When an O atom (bonded to 3 Ga; 3.57 Å from the defect) at an O vacancy (charge +2; the missing O was bonded to 3 Ga; nearest metals Ga at 1.9 Å, Ga at 2.2 Å, Ga at 2.9 Å, Ga at 3.0 Å and Ga at 3.2 Å) in amorphous form of Ga₂O₃ is calculated with r²SCAN (remark: such values missed their lab check; a learned potential made the glass; includes a lasting rearrangement of the glass), the quadrupole coupling C_Q of ¹⁷O is -4.05 MHz and the field-gradient asymmetry η is 0.82.
When F on O's site next to Y on Hf's site in HfO2 [Pca21] (charge -1, spin 1/2, on the O site with 3 Hf at a mean 2.10 Å, about C1 symmetry, nucleus: Hf with 6 O at 2.07 to 2.40 Å and 1 F at 2.16 Å, with the most spin) is calculated with PBEsol on HSE06 geometries (remark: this charge is never the stable one; the electron may be partly the host's own), the net spin on the atom (in its Voronoi cell) is 0.237 electrons.
We ran r²SCAN on substitutional Mo on the Si site at the interstitial-type Frank partial dislocation in Si [Fd3̄m] (Burgers vector 1/3⟨111⟩, line along ⟨110⟩, fault plane (111), core structure: 5/7 ring, with every atom fourfold, one defect per 15.4 Å of line) and found that its distance from Mo to its nearest atom (in the bulk, charge 0) is 2.45 Å, its Löwdin charge of Mo (in the bulk, charge 0) is 0.42 e, its Hirshfeld moment of Mo (in the bulk, charge 0) is 1.62 μB and its relaxation volume (in the bulk, charge 0) is 5.9 Å³.
When an O atom (bonded to 1 In and 3 Zn; 3.35 Å from the defect) at interstitial H (charge +1; as a hydroxyl; nearest metals Zn at 2.4 Å, In at 2.5 Å, Zn at 2.5 Å, In at 2.6 Å and Zn at 3.0 Å) in a-In-Zn-O (cation ratio In:Zn = 1:3) is calculated with LAK on r2SCAN geometries (remark: such values missed their lab check; a learned potential made the glass), the quadrupole coupling C_Q of ¹⁷O is 0.97 MHz.
We ran PBEsol on r2SCAN geometries on the recoil ejection of MoF6S2 from the surface of monolayer of MoS2, then modified (added F: 5.7 per nm²) (kick along the outward normal to the group MoF6S2 as a whole, which has 1 Mo-S bond to the surface and whose Mo lies 2.59 Å below the highest atom, 1.40 nm² cell at 0 K) (remark: not checked against measurements) and found that its frozen-atom removal energy (to take neutral MoF6S2 far away with every atom frozen) is 0.72 eV.
When atomic Cl adsorbed on Al-terminated D023-ZrAl3(110) is calculated with optB88-vdW//rev-vdW-DF2 (remark: the same calculation in rev-vdW-DF2 missed its lab check on binding energies), the harmonic free energy of adsorption at 10 Pa (200 °C) is -3.10 eV, the harmonic free energy of adsorption at 10 Pa (300 °C) is -2.90 eV and the harmonic free energy of adsorption at 10 Pa (400 °C) is -2.69 eV.
We ran r2SCAN with HSE06 band edges on substitutional silicon on the arsenic site in InAl₃As₄ [P4̄3m] (atomically ordered alloy, growth limit most favourable to defect formation, silicon and arsenic chemical potentials of 0 and -0.78 eV, respectively, measured from the elements) (remark: not checked against measurements) and found that its formation energy with Fermi level at valence band top (charge -1) is 2.04 eV and its formation energy with Fermi level in mid gap is 0.96 eV.
We ran RPBE ΔSCF on r2SCAN+rVV10 geometries on a surface Ni atom (bonded to 5 Si, and to Cl of the adsorbate; 0.2 Å above the adsorbate-free surface's top heavy atom) beside reacted WCl5 (split into Cl4W (on Ni and Si) and Cl (on Si)) on bare (010) surface of NiSi (space group Pnma, b < a and b < c) (at a coverage of 0.89/nm²) (remark: its lab check passed, but had no case like this; the thin slab distorts; the surface is metastable, as it has a lower form; other products may be lower) and found that its core-level Ni 2p3/2 binding-energy shift (relative to the substrate's own line) is -1.14 eV.
We ran LAK on r2SCAN geometries on an O atom (bonded to 1 In and 3 Zn; 2.89 Å from the defect) at an O vacancy (charge +2; the missing O was bonded to 1 In and 3 Zn; nearest metals Zn at 2.3 Å, In at 2.4 Å, Zn at 2.8 Å, Zn at 2.9 Å and Zn at 3.0 Å) in a-In-Zn-O (cation ratio In:Zn = 1:2) (remark: such values missed their lab check; a learned potential made the glass) and found that its quadrupole coupling C_Q of ¹⁷O is 0.78 MHz.
When substitutional sodium on the zinc site in wurtzite ZnO [P6₃mc] (charge state -1, C_3v symmetry) is calculated with PBEsol at r2SCAN's lattice, the mean distance from Na to 4 O neighbours (for the defect's Na) is 2.186 Å.
When the yttrium-lanthanum pair (Y_Zr–La_Zr) in zircon (ZrSiO₄) (charge 0, spin 1, about C1 symmetry, nucleus: O with 1 Si at 1.62 Å, 1 Zr at 2.17 Å and 1 Y at 2.62 Å, 6.99 Å from the atom with the most spin) is calculated with HSE (remark: the defect's images may have set the spin's place), the net p spin on the atom (in its PAW sphere) is 0.415 electrons.
When the complex of substitutional Mn_Co with off-centre F_Co in Co [Fm3̄m] (supercell with 108 lattice sites) is calculated with PBEsol on rescaled r2SCAN geometries (remark: not checked against measurements; may include binding to the vacancy beside F; only an order of magnitude, with no vibrational entropy), the log10 of the equilibrium pairing constant (the pairs' concentration over the product of the lone atoms', all per host atom, in dilute solution at 100 °C) is 4.2 and the log10 of the equilibrium pairing constant (the pairs' concentration over the product of the lone atoms', all per host atom, in dilute solution at 400 °C) is 2.6.
When interstitial oxygen close to the interface of a-HfO₂ on 1L MoS₂ (0.1 Å into the monolayer MoS2 from interface 2, bonded to 3 Hf at charge +2, bonded to 3 Hf at charge -2, Fermi level at the VBM of monolayer MoS2, against O2 molecules) is calculated with HSE06+D3(BJ) (remark: one site in one model; the defect moves or rebonds away from this site; not checked against measurements), the formation energy (charge +2) is -1.98 eV.
We ran PBEsol on HSE06 geometries on the hydrogen-gallium pair (Hᵢ–Ga_Al) in theta-Al₂O₃ (charge 0, spin 1/2, on the Al site with 4 O at a mean 1.77 Å, about C1 symmetry, nucleus: Ga with 4 O at 1.83 to 1.89 Å and 1 H at 1.97 Å, part of the defect, 1.97 Å from the atom with the most spin) (remark: this charge is never the stable one; the isotropic part lacks core polarization) and found that its isotropic ⁶⁹Ga hyperfine coupling a is 116 MHz and its axial ⁶⁹Ga hyperfine coupling b (A∥ = a + 2b) is 20.6 MHz.
When a Si atom (in a molecule with no bond to the surface; bonded to 3 O and C) of intact adsorbed SiPh(OMe)3 on silylated SiO₂ (α-cristobalite, (101) face) with 2.4 –OSi(CH₃)₃ and 2.4 residual OH per nm² (at a coverage of 0.61/nm²) is calculated with PBEsol ΔSCF on r2SCAN+rVV10 geometries (remark: not checked against measurements; one of several forms of this termination), the core-level Si 2p3/2 binding-energy shift (relative to Si bonded to 3 O and C in gaseous SiPh(OMe)3) is -0.19 eV.
We ran r2SCAN on r2SCAN+rVV10 geometries on reacted H2Se (split into HSe (on Zr) and H (on O)) on pristine monoclinic ZrO₂(1̄11) (at a coverage of 0.75/nm²) (remark: other products may be lower) and found that its shift of the vacuum level by the adsorbate (relative to the adsorbate-free surface) is 0.09 eV.
When the aqueous cleavage of the Si-N bond of Si(NH2)(OH)2-NH2 (a cluster model of silicon nitride) by F⁻ with NH4⁺ (3 further explicit waters, etchant at 1 mol/L, its parts already together, associative path) is calculated with PBE0-D3(BJ)/SMD//B3LYP-D4 (remark: this method missed its lab check; the change with temperature is unreliable; ωB97M-V's Si-N barriers are far below those from measured etch rates), the log10 of the Eyring rate per bond in s⁻¹ (80 °C, 1 mol/L of preassociated etchant) is 5.3.
When an O atom (bonded to 1 In and 2 Ga; 2.61 Å from the defect) at an O vacancy (charge +2; the missing O was bonded to 1 In, 1 Ga and 2 Zn; nearest metals Ga at 2.5 Å, In at 2.6 Å, Zn at 2.6 Å, Zn at 3.4 Å and Ga at 3.5 Å) in amorphous In-Ga-Zn oxide (In:Ga:Zn = 1:2:1) is calculated with r²SCAN (remark: not checked against measurements; a learned potential made the glass; without the cell's charged background, about 0.2 eV higher per unit of positive charge; with the core hole its sign may differ), the initial-state O 1s binding-energy shift (relative to its element's mean in the defect-free film) is 0.41 eV and the initial-state O 1s binding-energy shift (relative to the same atom without the defect) is 0.40 eV.
We ran RPBE on a Ga dangling bond (backed by two As and one O) near the interface of Al2O3 on cation-terminated In0.5Ga0.5As(001) (0.5 Å into the In0.5Ga0.5As from interface 2, the lower cation-terminated (001) face of In0.5Ga0.5As against Al2O3, total charge 0, reaction: among the atoms of Ga-H + H′2, a step that breaks In-H and H-H and forms Ga-H, In-O and H-H) (remark: one path at one site in one model; the reactants have a lower arrangement; not checked against measurements) and found that its reaction energy (final less initial state) is -0.26 eV.
When an In atom (neighbours O at 2.12, 2.15, 2.19, 2.21, 2.32 and 2.37 Å; nearest metal Zn at 2.99 Å) in amorphous In-Zn oxide (In:Zn = 5:1) (defect-free, quenched sample 4) is calculated with HSE06 ΔSCF on r2SCAN geometries (remark: not checked against measurements; a learned potential made the glass), the core-level In 3d binding-energy shift (relative to its element's mean in the defect-free film) is 0.08 eV.
When Sn at the Ru(0001)/O-terminated α-quartz SiO₂(0001) coincidence interface (A = 0.82 nm² per solute, coincidence lattice of 13:4 surface meshes, azimuthal rotation 13.9°, SiO₂ strained by -0.9% and -0.9%) is calculated with r²SCAN (remark: not checked against measurements; an idealized interface, with no sites tried inside the SiO2), the segregation energy from a substitutional site in bulk Ru (negative if bound) (most stable site) is -1.38 eV.
When Ca-substituted Ruddlesden-Popper Sr₅Ti₄O₁₃ (4 Ca on Sr sites per 2 f.u.) (minimum-energy configuration among those examined, symmetry C2221, at zero applied stress) is calculated with HSE06 on r2SCAN+rVV10 geometries (remark: not checked against measurements), the theoretical band gap is 3.43 eV.
We ran r2SCAN+rVV10 with HSE06 band edges on interstitial Au in monoclinic As2Se3 [P21/c] (remark: a lower state may be missing; spin-orbit coupling matters here, and is left out; less sure for a partly filled d or f shell) and found that its transition level above valence band (+1/-1) is 1.45 eV and its transition level below conduction band (+1/-1) is 0.55 eV.
When substitutional gadolinium on the zinc site in ZnInGaO₄ [R3m] (orientationally averaged, ordered configuration, +1 charge state, without scattering by free carriers) is calculated with PBEsol (partly with r2SCAN force constants) + T-matrix and Boltzmann transport (remark: the same calculation in r2SCAN missed its lab check on dopants that give free carriers; the defect's scattering is probably a little low; the real, disordered material conducts heat much less well), the lattice thermal conductivity at 300 K (1e17 defects/cm³) is 22.7 W/(m K), the lattice thermal conductivity at 300 K (1e18 defects/cm³) is 22.5 W/(m K), the lattice thermal conductivity at 300 K (1e19 defects/cm³) is 21.0 W/(m K), the lattice thermal conductivity at 300 K (1e20 defects/cm³) is 15.6 W/(m K) and the lattice thermal conductivity at 300 K (1e21 defects/cm³) is 7.99 W/(m K).
We ran r²SCAN on nitrogen substituting for oxygen together with added hydrogen near the amorphous HfO₂/amorphous In₂O₃ interface (2.3 Å deep in a-In₂O₃, measured from interface 1) (remark: one site in one model; a metastable level in HSE06; the glass itself may hold the carrier; the passivant doesn't stay bonded at the defect; its depth differs with its charge; the same calculation in HSE06 missed its lab check) and found that its transition level above valence band of amorphous In2O3 (+1/0) is 0.80 eV.
We ran r2SCAN+rVV10 on the band of the skeletal bend at C bonded to Mo and O (mixed with the skeletal bend at Mo bonded to three Al and five C; the 2nd highest in wavenumber of 4 such; 4 modes per cell) at the reacting site after the step Mo(CO)6 → Mo(CO)5* + CO* on clean Al(111) surface (1.1 nm² supercell) (remark: not checked against measurements; the product may have lower forms) and found that its infrared intensity (per cell, field normal to the surface) is 0.0 km/mol.
We ran RPBE//rev-vdW-DF2 on Ir(acac)(CO)₂* → Ir(CH₃C(O)CC(CH₃)O)(CO)₂* + H* on Ir(211) with a NH precoverage of 7.7 per nm² (1.82 nm² cell, acac: acetylacetonate) (remark: it may split as it lands; the barrier may be far too high, as the path may not begin at the reactant's lowest pose; the reactant is unbound in this method, so this means little) and found that its activation barrier from the adsorbed reactant is 0.73 eV.
When an O atom (bonded to 1 In and 2 Ga; 3.40 Å from the defect) at an O vacancy (charge 0; the missing O was bonded to 3 Ga; nearest metals Ga at 1.4 Å, Ga at 1.7 Å, Ga at 2.1 Å, Ga at 3.1 Å and Ga at 3.6 Å) in amorphous In-Ga oxide (In:Ga = 1:5) is calculated with LAK on r2SCAN geometries (remark: such values missed their lab check; a learned potential made the glass), the quadrupole coupling C_Q of ¹⁷O is 4.87 MHz.
We ran HISS + transition-state theory with a kT/h prefactor on an O vacancy near the interface of amorphous Al2O3 on monolayer WSe2 (1.7 Å into the amorphous Al2O3 from interface 1, total charge 0, reaction: the O vacancy + H2 → 2 H on its cations) (remark: one path at one site in one model; an end point may not be fully relaxed; may include a change elsewhere in the stack; not checked against measurements) and found that its log10 of the zero-point-corrected forward rate per second (at 125 °C) is -1.1, its log10 of the zero-point-corrected forward rate per second (at 400 °C) is 4.9, its log10 of the zero-point-corrected reverse rate per second (at 125 °C) is -9.9 and its log10 of the zero-point-corrected reverse rate per second (at 400 °C) is -0.4.
We ran rev-vdW-DF2 on the reaction Hf(CpH)(NH2)Cl2* → Hf(CpH)(NH2)Cl* + Cl* on Hf/N-terminated HfN(100) and found that its Hf-Cl distance in the transition state (breaking bond) is 3.40 Å, its magnitude of the transition state's imaginary frequency (rigid slab) is 48 cm-1, its net Bader charge on the adsorbate in the transition state is -1.24 e and its zero-point correction to the forward barrier is -0.04 eV.
We ran HISS on B on Al's site next to a vacancy of N in wurtzite AlN [P63mc] (net spin 1 μB at charge +2 and 0 μB at charge +1) (remark: this method missed its lab check) and found that its transition level above valence band (+2/+1) is 1.99 eV and its transition level below conduction band (+2/+1) is 4.63 eV.
When an O atom (bonded to 1 Ga and 3 Zn; 3.04 Å from the defect) at an O vacancy (charge 0; the missing O was bonded to 2 In, 1 Ga and 1 Zn; nearest metals In at 2.3 Å, In at 2.4 Å, Zn at 2.5 Å, Ga at 3.0 Å and Zn at 3.2 Å) in amorphous multicomponent oxide with In, Ga and Zn cations in a mole ratio of 2:1:3 is calculated with HSE06 on r2SCAN geometries (remark: such values missed their lab check; a learned potential made the glass), the quadrupole coupling C_Q of ¹⁷O is -3.48 MHz.